Computed values

| crystal | case | method | remark | result |
|---|---|---|---|---|
| H2* → 2 H* on hfac-precovered Ir(211) (2.2 hfac nm⁻²) | 1.82 nm² cell, hfac: hexafluoroacetylacetonate | harmonic transition-state theory on RPBE//rev-vdW-DF2 | the saddle is mainly another motion than the bond's breaking | lg(k_rev/s⁻¹) at 300 °C, site-normalised, unit coverages 5.2 |
| reaction SiHCl3* → SiHCl2* + Cl* on Si-terminated Mo3Si(110) precovered with 3.7 N(CH3)2 per nm² | 1.35 nm² surface supercell | harmonic transition-state theory on rev-vdW-DF2 | this method missed its lab check on clean surfaces' barriers; the layer rearranges into a higher form than its reference, and a lower one may exist; the barrier may be too high, as the path starts above the reactants' lowest state; the search may have missed a lower arrangement of the layer; a lower path may have been missed; DFT didn't follow the whole path | lg(k_rev/s⁻¹) at 300 °C, site-normalised, unit coverages -5.7 |
| reaction W(cyclo[CCHCHCHCHCH])* → W* + cyclo[CCHCHCHCHCH]* on Si-terminated tetragonal WSi2(112) precovered with 14.5 Si per nm² | 1.24 nm² surface supercell | harmonic transition-state theory on optB88-vdW//rev-vdW-DF2 | the same calculation in rev-vdW-DF2 missed its lab check on clean surfaces' barriers; an adsorbed state may be short-lived; the surface itself rearranges; the layer rearranges into a lower form than its reference; the search may have missed a lower arrangement of the layer | lg(k_rev/s⁻¹) at 300 °C, site-normalised, unit coverages 4.2 |
| reaction Cu(CF3C(O)CC(CF3)O)(cod)* → Cu(cod)* + CF3C(O)CC(CF3)O* on Cu(111) | cod: 1,5-cyclooctadiene | harmonic transition-state theory on r²SCAN+rVV10//rev-vdW-DF2 | the same calculation in rev-vdW-DF2 missed its lab check on barriers; a lower minimum than the products' lies just after the saddle; no saddle, as the path falls straight to the products | lg(k_rev/s⁻¹) at 300 °C, site-normalised, unit coverages 12.3 |
| the reaction SiH3OCH(CH3)2* → SiH2OCH(CH3)2* + H* on Si/Ti-terminated C54-TiSi2(131) (axes a < b < c) | - | harmonic transition-state theory on RPBE//rev-vdW-DF2 | - | lg(k_rev/s⁻¹) at 300 °C, site-normalised, unit coverages 8.0; log10 of the reactive sticking coefficient at 300 °C -0.1 |
| elementary step H2O* → OH* + H* on (CH3)3CN-covered Mo(321) with 3.0 preadsorbed (CH3)3CN per nm² | 1.67 nm² surface supercell | harmonic transition-state theory on r²SCAN+rVV10//rev-vdW-DF2 | the same calculation in rev-vdW-DF2 missed its lab check on clean surfaces' barriers; the layer has a lower arrangement that the search missed; counts from the reactant's rearranged layer; the top may be too high, as its layer is in a higher form than the reactant's; the search may have missed a lower arrangement of the layer | lg(k_rev/s⁻¹) at 300 °C, site-normalised, unit coverages -5.9 |
| the reaction SiH2I2* → SiHI2* + H* on Si/Ti-terminated Ti5Si3(0001) | - | harmonic transition-state theory on rev-vdW-DF2 | this method missed its lab check on barriers; the program warned about an electronic state; the barrier may be too low, as DFT didn't follow the whole path; it probably has a faster way to split | lg(k_rev/s⁻¹) at 300 °C, site-normalised, unit coverages -1.6; log10 of the reactive sticking coefficient at 300 °C 0.0 |
| the reaction NiCl2* + Al* → AlCl* + NiCl* on Ni(111) | - | harmonic transition-state theory on r²SCAN+rVV10//rev-vdW-DF2 | the same calculation in rev-vdW-DF2 missed its lab check on barriers; the saddle is only one stage's, and another may be higher; DFT didn't follow the whole path | lg(k_rev/s⁻¹) at 300 °C, site-normalised, unit coverages 9.2 |
| decomposition of adsorbed Ru(PF3)3 to adsorbed Ru(PF3)2 and adsorbed PF3 on Al/Ru-terminated RuAl(110) | - | harmonic transition-state theory on RPBE//rev-vdW-DF2 | a pose with a barely broken bond is lower | lg(k_rev/s⁻¹) at 300 °C, site-normalised, unit coverages 5.5 |
| reaction H2* → 2 H* on Ru/Si-terminated CsCl-type RuSi(110) precovered with 14.4 Si per nm² | 0.97 nm² surface supercell | harmonic transition-state theory on RPBE//rev-vdW-DF2 | the surface itself rearranges | lg(k_rev/s⁻¹) at 300 °C, site-normalised, unit coverages 1.2 |
| reaction CN* → C* + N* on Sc/Si-terminated ScSi(010) (axes c < a < b) | - | harmonic transition-state theory on r²SCAN+rVV10//rev-vdW-DF2 | the same calculation in rev-vdW-DF2 missed its lab check on barriers; a lower minimum than the products' lies just after the saddle | lg(k_rev/s⁻¹) at 300 °C, site-normalised, unit coverages 4.3 |
| surface reaction HCHO(ad) → HCO(ad) + H(ad) on ethylbenzene-modified Ru(0001) (1.3 molecules nm⁻²) | 1.59 nm² cell, PhEt: ethylbenzene | harmonic transition-state theory on optB88-vdW//rev-vdW-DF2 | the same calculation in rev-vdW-DF2 missed its lab check on clean surfaces' barriers; an adsorbed state may be short-lived | lg(k_rev/s⁻¹) at 300 °C, site-normalised, unit coverages 7.8 |
| the reaction SiH3CH3* → CH3* + SiH3* on Ni/Si-terminated NiSi(111) precovered with 1.9 dmap per nm² | 1.54 nm² cell, dmap: 1-dimethylamino-2-propoxide | harmonic transition-state theory on RPBE//rev-vdW-DF2 | the layer has a lower arrangement that the search missed; a lower path, on which other bonds change too, may exist | lg(k_rev/s⁻¹) at 300 °C, site-normalised, unit coverages -19.4; log₁₀ of the reaction probability per gas-surface collision at 300 °C, without blocking by the layer -28.6 |
| the reaction SiH3CH3* → SiH2CH3* + H* on Si-terminated PtSi(011) (axes b < a < c) precovered with 17.7 Pt per nm² | 1.58 nm² cell | harmonic transition-state theory on optB88-vdW//rev-vdW-DF2 | the same calculation in rev-vdW-DF2 missed its lab check on clean surfaces' barriers; an adsorbed state may be short-lived; no saddle was found on the path | lg(k_rev/s⁻¹) at 300 °C, site-normalised, unit coverages 5.7 |
| reaction NbHCp2* → NbCp2* + H* on Si-terminated NbSi2(10-12) | - | harmonic transition-state theory on optB88-vdW//rev-vdW-DF2 | the same calculation in rev-vdW-DF2 missed its lab check on barriers; an adsorbate's ring lies on the surface, and has nearly left its metal; the surface itself rearranges; the barrier may be far too high, as the path may not begin at the reactant's lowest pose | lg(k_rev/s⁻¹) at 300 °C, site-normalised, unit coverages 6.2 |
| reaction Si2H6* → 2 SiH3* on Si-terminated tetragonal MoSi2(112) precovered with 4.0 N(CH3)2 per nm² | 1.24 nm² surface supercell | harmonic transition-state theory on optB88-vdW//rev-vdW-DF2 | the same calculation in rev-vdW-DF2 missed its lab check on clean surfaces' barriers; an adsorbed state may be short-lived; the barrier may be too high, as the path starts above the reactants' lowest state | lg(k_rev/s⁻¹) at 300 °C, site-normalised, unit coverages -3.9 |
| Al–Cl bond cleavage (Al(CH3CH(CH2)CH3)3Cl* → Al(CH3CH(CH2)CH3)3* + Cl*) on the Al/Ir termination of IrAl(110) | - | harmonic transition-state theory on RPBE//rev-vdW-DF2 | the saddle has no imaginary mode on a rigid slab; the barrier may be too low, as DFT didn't follow the whole path | lg(k_rev/s⁻¹) at 300 °C, site-normalised, unit coverages 9.5 |
| elementary step Si3H8* → SiH3SiHSiH3* + H* on the Si termination of TaSi2(10-12) at 7.9 nm⁻² Br precoverage | 1.53 nm² surface supercell | harmonic transition-state theory on r²SCAN+rVV10//rev-vdW-DF2 | the same calculation in rev-vdW-DF2 missed its lab check on clean surfaces' barriers; the surface itself rearranges; an adsorbed state may be short-lived; the layer has a lower arrangement that the search missed; the layer rearranges into a higher form than its reference, and a lower one may exist; may include a further rebuilding of the surface; only an estimate, as no saddle converged | lg(k_rev/s⁻¹) at 300 °C, site-normalised, unit coverages 2.8 |
| reaction Rh(EtCp)(cod)* → Rh(cyclo[C(CHCH3)CHCHCHCH])(cod)* + H* on Rh(100) | cod: 1,5-cyclooctadiene | harmonic transition-state theory on optB88-vdW//rev-vdW-DF2 | the same calculation in rev-vdW-DF2 missed its lab check on barriers; an adsorbate's ring lies on the surface, and has nearly left its metal | lg(k_rev/s⁻¹) at 300 °C, site-normalised, unit coverages -6.3 |
| the reaction SiH4* + Cl* → SiH3* + HCl* on Si-terminated NiSi2(111) precovered with 9.5 Cl per nm² | 1.15 nm² cell | harmonic transition-state theory on RPBE//rev-vdW-DF2 | the surface itself rearranges; the layer rearranges into a higher form than its reference, and a lower one may exist; the barrier may be too high, as the path starts above the reactants' lowest state | lg(k_rev/s⁻¹) at 300 °C, site-normalised, unit coverages -14.3 |
| SiH2(CH3)2* → SiH(CH3)2* + H* on Pt(111) | - | harmonic transition-state theory on r²SCAN+rVV10//rev-vdW-DF2 | the same calculation in rev-vdW-DF2 missed its lab check on barriers; it probably has a faster way to split; no saddle was found on the path; a reactant or product has no intact minimum | lg(k_rev/s⁻¹) at 300 °C, site-normalised, unit coverages -2.1 |
| the reaction Cu(dmap)2* → Cu(CH3N(CH2)CH2CH(CH3)O)(dmap)* + H* on Al/Cu-terminated θ-CuAl2(101) | dmap: 1-dimethylamino-2-propoxide | harmonic transition-state theory on r²SCAN+rVV10//rev-vdW-DF2 | the same calculation in rev-vdW-DF2 missed its lab check on barriers; the surface itself rearranges; it probably has a faster way to split | lg(k_rev/s⁻¹) at 300 °C, site-normalised, unit coverages -3.7 |
| reaction ZrHCpCl2* + H* → ZrCpCl2* + H2* on Al-terminated D023-ZrAl3(110) | - | harmonic transition-state theory on rev-vdW-DF2 | this method missed its lab check on barriers | lg(k_rev/s⁻¹) at 300 °C, site-normalised, unit coverages 3.5 |
| fragmentation of surface-bound SiI3N(C(CH3)(NCH(CH3)2))(CH(CH3)2) into the adsorbates N,N'-diisopropylacetamidinate and SiI3 on the cobalt/silicon-terminated (110) face of CoSi2 | iPr-amd: N,N'-diisopropylacetamidinate | harmonic transition-state theory on r²SCAN+rVV10//rev-vdW-DF2 | the same calculation in rev-vdW-DF2 missed its lab check on barriers | lg(k_rev/s⁻¹) at 300 °C, site-normalised, unit coverages -18.2; log10 of the reactive sticking coefficient at 300 °C -9.2 |